{"formula": "gaseous Ru(CO)2(CNMe)⁻", "case": "doublet, anion of: dicarbonyl(methyl isocyanide)ruthenium", "xc": "ωB97X-D3(BJ)", "shortest Ru–C bond length (central atom to ligand) [Å]": 1.839, "longest center-to-ligand Ru–C distance [Å]": 1.878, "smallest carbon–ruthenium–carbon angle [°]": 97, "maximum C-Ru-C angle [°]": 125}